compound & space group & system & theory & remark & result & lab value \\
\hline
TaYN$_2$F$_2$ & P-4m2 & - & HSE06@PBE & - & theoretical E$_{gap}$ 3.28 eV & - \\
GaIn$_6$As$_7$ & R3m & +0.5% biaxial strain in the (0001) plane & DFT (PBE) & - & lattice parameter a 4.357 Å; unit-cell parameter c 74.12 Å; density ρ 5.244 g/cm³; nearest-neighbor distance averaged over all atoms 2.644 Å; shortest center-to-vertex distance in the In coordination polyhedron 2.671 Å; d$_{max}$ from In to its first coordination shell 2.686 Å & - \\
Sb$_2$FeAlO$_6$ & C2/m & - & LAK & doubtful & maximum site-projected spin moment 2.383 μ_B & - \\
cubic HfPbO$_3$ & Pm-3m & at 4 GPa, started as Pmmm & WC & - & enthalpy difference with respect to the Pm-3m structure 0.00 meV/atom & - \\
IrSi & Pm-3m & on the lattice of CoSi & SCAN & - & near-Fermi-level density of states (DOS, window half-width ≈ 0.2 eV) 0.833 states/eV per atom & - \\
Fe7Mo & Im-3m & - & MACE-MPA-0 (machine-learned potential) & - & lowest ω$_{opt}$(Γ) (< 0 if imaginary) 152.1 cm⁻¹ & - \\
Al$_2$MgN$_2$F$_2$ & F-43m & - & SevenNet-0 (machine-learned potential) & - & volume per atom 11.5 Å^3/atom & - \\
W2S3Se & - & sheet, +1.5% uniaxial strain along a shortest lattice vector, other dimensions held & DFT (PBEsol) & doubtful & conduction band minimum below the vacuum level 3.63 eV & - \\
MnRuLi$_4$O$_6$ & C2 & - & DFT (r2SCAN) & - & net magnetization 0.08 μB/atom & - \\
NiAs-type BiNi & - & +2% uniaxial strain along [0001], other dimensions held & optB88-vdW & - & near-Fermi-level density of states (DOS, window half-width ≈ 0.2 eV) 0.675 states/eV per atom; average Fermi velocity 6.019 10⁵ m/s; E$_{strain}$ 2.899 meV/atom; longitudinal stress in uniaxial tension (+) or compression (−) 2.287 GPa & - \\
Sn$_3$HfO$_8$ & Pmm2 & - & DFT (PBE) & - & density ρ 7.779 g/cm³; nearest-neighbor distance averaged over all atoms 2.043 Å; lattice parameter a 3.547 Å; unit cell dimension b 7.307 Å; unit-cell parameter c 5.458 Å; avg. NN distance at the Sn site (4 neighbors) 2.054 Å & - \\
alpha-InCuSe$_2$ & - & -2% uniaxial strain along [001] & PBE+D3 & - & theoretical E$_{gap}$ 0.00 eV & unstrained InCuSe2 (chalcopyrite, I-42d): band gap = 1.02 eV (300 K) \\
CdPbS$_2$ & R3m & - & DFT (PBE) & - & orientationally averaged effective hole mass (harmonic average) 0.980 mₑ & - \\
Cu & R-3m & - & DFT (LDA) & - & near-Fermi-level density of states (DOS, window half-width ≈ 0.2 eV) 0.280 states/eV per atom; average Fermi velocity 10.72 10⁵ m/s & - \\
ZnMg$_2$Pd & P4/mmm & - & DFT (PBEsol) & - & near-Fermi-level density of states (DOS, window half-width ≈ 0.2 eV) 0.292 states/eV per atom; average Fermi velocity 10.56 10⁵ m/s & - \\
ZnHg$_2$Te$_3$ & C2 & -2% biaxial strain in the (100) plane & PET-OMat-S (machine-learned potential) & without LO-TO splitting & ω$_{max}$(Γ) 185 cm⁻¹ & - \\
GeCSi$_2$O$_8$ & P3 & at 15 GPa & DFT (PBE) & - & orientationally averaged effective hole mass (harmonic average) 1.732 mₑ & - \\
NbTaO$_5$ & Cmcm & at 4 GPa & DFT (PBEsol) & - & theoretical E$_{gap}$ 1.34 eV & - \\
ordered Ga$_{0.125}$Al$_{0.875}$N & P3m1 & - & DFT (PBEsol) & - & lattice parameter a 3.122 Å; unit-cell parameter c 20.05 Å; density ρ 3.638 g/cm³; nearest-neighbor distance averaged over all atoms 1.897 Å & - \\
Fe$_3$CrMn$_2$O$_8$ & R-3m & - & PBE+U & - & formation energy per atom -1.96 eV/atom & - \\
Y2SiGeO7 & Cm & - & MACE-MPA-0+D3(BJ) (machine-learned potential) & - & lowest ω$_{opt}$(Γ) (< 0 if imaginary) 95.62 cm⁻¹ & - \\
ordered Si$_{0.5}$Ge$_{0.5}$ & P3m1 & +1.6% biaxial strain in the (0001) plane & PET-OMAD-S (machine-learned potential) & - & E$_{strain}$ 5.804 meV/atom; half-trace of the in-plane stress tensor (compression negative) 2.663 GPa & - \\
Al$_3$AgNa$_2$O$_6$ & C2/c & - & AM05 & doubtful & orientationally averaged effective hole mass (harmonic average) 1.706 mₑ & - \\
PtGe2 & Pnnm & - & DFT (PBE) & - & near-Fermi-level density of states (DOS, window half-width ≈ 0.4 eV) 0.352 states/eV per atom & - \\